{"formula": "MgSeO", "sg": "P213", "xc": "PBEsol", "formation energy from the elements [eV/atom]": -1.35}
{"formula": "Rb5TlC2O6F2", "sg": "Pm", "xc": "r2SCAN", "formation energy from the elements [eV/atom]": -2.01}
{"formula": "Li3Au", "sg": "Fm-3m", "xc": "rMS-RPBEl", "formation energy from the elements [eV/atom]": -0.39}
{"formula": "RuIn3", "sg": "P42/mnm", "xc": "LDA", "remark": "doubtful: it includes the strain energy of another functional's geometry", "formation energy from the elements [eV/atom]": -0.15}